DFT results

According to r²SCAN, LiCr2WO6 (R3) (remark: the magnetic order is undecided) has a largest atomic moment of 2.43 μB and a magnetisation of 0.00 T.